Simulation summary

| Formula | Symmetry | System | measured | Functional | Remark | Result |
|---|---|---|---|---|---|---|
| nickel monoaluminide(301) surface | #221 | unreconstructed vicinal with (100) terraces ending in Al, next-to-lowest-energy edge termination in PBEsol with chemical potentials halfway between their limits, least coordinated site 6-coordinate Al, 0.5 extra Al per repeat compared with bulk and terraces | - | DFT (PBEsol) | not checked against measurements; may include a rearrangement that the flat terrace's cell can't make | surface formation energy (chemical potentials midway between the pure elements' limits) 2.44 J m⁻² |
| a free-standing (100) film of 12 cation layers cut from rock salt (Fm-3m) ZnO | - | bare | - | r2SCAN+rVV10 | not checked against measurements | surface formation energy (mean of both faces) 1.08 J m⁻²; energy relative to bulk wurtzite (P63mc) 250.1 meV per cation; energy of the crystal that it was cut from relative to the bulk wurtzite (P63mc) phase 148.0 meV per cation; absolute vacuum-level difference between the two surfaces 0.00 eV |
| substrate-free (100) film of beta-Ga2O3 (C2/m) made up of 6 cationic layers | - | indexed on a 12.2 × 3.0 × 5.8 Å cell, 2×1 cell, with 1 × (3 O replaced by 2 N) on each face per 35 Å² cell | - | PBEsol on r2SCAN+rVV10 geometries | not checked against measurements | surface formation energy (mean of both faces, relative to the crystal and free NH3 and H2O at 0 K) 2.40 J m⁻²; energy relative to the bulk β (C2/m) phase and free NH3 and H2O at 0 K 441.9 meV per cation; formation energy from the clean slab per 2 N substituted for 3 O (NH3 consumed, H2O released, negative if exothermic) 4.001 eV; absolute vacuum-level difference between the two surfaces 0.00 eV |
| hafnium monosilicide(210) surface | #62 | outer planes as cut: Hf2/Hf2/Si2/Si2 at depths of 0.0/0.5/0.7/2.4 Å, axes: 6.9 × 3.8 × 5.2 Å | - | r2SCAN+rVV10//rev-vdW-DF2 | not checked against measurements | surface formation energy (at mid-range chemical potentials) 3.27 J m⁻² |
| vacuum-separated HfO2 (-101) slab containing 8 cation layers and constructed from the monoclinic structure (space group P21/c) | - | 1 × (O → 2 Cl) per face per cell, cell area 35 Å² | - | LDA on r2SCAN+rVV10 geometries | not checked against measurements | surface formation energy (mean of both faces, relative to the crystal and free HCl and H2O at 0 K) 0.67 J m⁻²; E_rel w.r.t. bulk monoclinic P21/c, HCl(g) and H2O(g) at 0 K 180.9 meV per cation; E(products) − E(reactants) per O replaced by 2 Cl when the clean slab reacts with HCl and liberates H2O -2.262 eV; absolute vacuum-level difference between the two surfaces 0.00 eV |
| cobalt disilicide(210) surface | #225 | outer planes as cut: Co/Si2/Co/Si2 at depths of 0.0/0.6/1.2/1.8 Å | - | rev-vdW-DF2 | not checked against measurements | surface formation energy (at mid-range chemical potentials) 2.49 J m⁻²; surface formation energy (Si-poor limit) 2.45 J m⁻²; surface formation energy (Si-rich limit) 2.53 J m⁻² |
| freestanding (112)-oriented tetragonal ZrO2 (P42/nmc) thin film with a thickness of 5 cation layers | - | hkl relative to a 3.6 Å × 3.6 Å × 5.2 Å cell, unpassivated, symmetry enforced | - | LDA on r2SCAN+rVV10 geometries | not checked against measurements; keeps its phase only while its symmetry is held | surface formation energy (mean of both faces) 1.86 J m⁻²; total energy relative to the bulk m-phase (P21/c) 915.3 meV per cation; absolute vacuum-level difference between the two surfaces 0.00 eV |
| unsupported w-AlN(0001) film (P6_3mc, 6 cation layers) | - | 2×2 slab model with a 33 Å² cross section, F⁻/H⁺ added to the positive/negative side, 3 per side | - | HSE06 on r2SCAN+rVV10 geometries | not checked against measurements | surface formation energy (mean of both faces, relative to the crystal and free HF at 0 K) -0.04 J m⁻²; 0 K formation energy E_form relative to wurtzite bulk (P63mc) and HF(g) -7.2 meV per cation |
| ruthenium aluminide(301) surface | #221 | unreconstructed, vicinal to Al-ended (100), lowest-energy edge termination in PBEsol at midway chemical potentials, whose least coordinated atom is Al with 6 neighbours, with 0.5 more Al atoms per period than the crystal and its terraces would have | - | r2SCAN+rVV10 on rescaled PBEsol geometries | not checked against measurements | surface formation energy (chemical potentials midway between the pure elements' limits) 2.05 J m⁻² |
| niobium disilicide(10-11) surface | #181 | outer planes as cut: Si/Si/Si/NbSi at depths of 0.0/0.1/0.7/1.2 Å | - | r2SCAN+rVV10//rev-vdW-DF2 | not checked against measurements | surface formation energy (at mid-range chemical potentials) 2.33 J m⁻² |
| vacuum-separated Hf0.5Zr0.5O2 (-101) slab containing 8 cation layers and constructed from the monoclinic structure (space group P21/c) | - | 1 × (2 N replacing 3 O) per 35 Å² on each of the two faces, Hf planes alternating with Zr planes | - | LDA on r2SCAN+rVV10 geometries | not checked against measurements | surface formation energy (mean of both faces, relative to the crystal and free NH3 and H2O at 0 K) 3.67 J m⁻²; E_rel w.r.t. bulk monoclinic P21/c, NH3(g) and H2O(g) at 0 K 1002.5 meV per cation; formation energy from the clean slab per 2 N substituted for 3 O (NH3 consumed, H2O released, negative if exothermic) 4.569 eV; absolute vacuum-level difference between the two surfaces 0.01 eV |
| zirconium trialuminide(101) surface | #139 | outer planes as cut: Al/Zr/Al/Al at depths of 0.0/0.5/1.0/1.5 Å, axes: 4.0 × 4.0 × 17.3 Å | - | optB88-vdW//rev-vdW-DF2 | not checked against measurements | surface formation energy (at mid-range chemical potentials) 1.70 J m⁻² |
| suspended 8-cation-layer-thick TiO2 membrane cut parallel to the (100) plane of anatase (I41/amd) | - | -2% in-plane biaxial strain, unpassivated | - | LDA on r2SCAN+rVV10 geometries | not checked against measurements | surface formation energy (mean of both faces, relative to the equally strained crystal) 0.87 J m⁻²; absolute vacuum-level difference between the two surfaces 0.00 eV |
| NiSi2 | - | (331) surface, fluorite structure, unreconstructed, terrace ending in a whole Si-Ni-Si layer, vicinal to (111), third lowest-energy edge termination in PBEsol at midway chemical potentials, whose least coordinated atom is Si with 4 neighbours, with 1 more Si atom per period than the crystal and its terraces would have | - | RPBE on rescaled PBEsol geometries | not checked against measurements | surface formation energy (chemical potentials midway between the pure elements' limits) 1.25 J m⁻² |
| a free-standing (10-10) film of 6 cation layers cut from wurtzite (P63mc) GaN | - | at -2% biaxial strain, bare | - | r2SCAN+rVV10 | not checked against measurements | surface formation energy (mean of both faces, relative to the equally strained crystal) 2.24 J m⁻²; energy relative to the bulk wurtzite (P63mc) phase without strain 391.2 meV per cation; energy of the equally strained crystal that it was cut from relative to the bulk wurtzite (P63mc) phase without strain 21.6 meV per cation; absolute vacuum-level difference between the two surfaces 0.00 eV |
| Mo | Im-3m | (211) surface, unreconstructed | Mo (bcc, Im-3m): mean surface energy = 2.2 J/m² | r2SCAN+rVV10 on rescaled PBEsol geometries | not checked against measurements | surface formation energy 3.49 J m⁻² |
| Mo3Al(211) surface | #223 | outer planes as cut: Al2Mo2/Mo2/Mo2/Al2Mo2 at depths of 0.0/0.5/1.5/2.0 Å | - | rev-vdW-DF2 | not checked against measurements | surface formation energy (at mid-range chemical potentials) 3.21 J m⁻²; surface formation energy (Al-poor limit) 3.26 J m⁻²; surface formation energy (Al-rich limit) 3.16 J m⁻² |
| iridium(331) surface | #225 | vicinal to (111), no surface reconstruction | - | RPBE on rescaled PBEsol geometries | not checked against measurements | surface formation energy 2.45 J m⁻² |
| MoSi2 | - | (1 1 -1) surface, C11b structure, unreconstructed, vicinal to (110), second lowest-energy edge termination in PBEsol at midway chemical potentials, whose least coordinated atom is Si with 5 neighbours, stoichiometric | - | RPBE on rescaled PBEsol geometries | not checked against measurements | surface formation energy 2.17 J m⁻² |
| 8-cation-layer rutile (P42/mnm) GeO2(100) slab in vacuum | - | pristine surface | - | r2SCAN+rVV10 | not checked against measurements | surface formation energy (mean of both faces) 1.48 J m⁻²; energy above the bulk P42/mnm rutile phase 291.7 meV per cation; absolute vacuum-level difference between the two surfaces 0.00 eV |
| TiN | Fm-3m | (113) surface, unreconstructed, vicinal to N-ended (111), second lowest-energy edge termination in PBEsol at midway chemical potentials, whose least coordinated atom is Ti with 3 neighbours, with 1.3 fewer N atoms per period than the crystal and its terraces would have | - | DFT (PBEsol) | not checked against measurements | surface formation energy (chemical potentials midway between the pure elements' limits) 2.96 J m⁻² |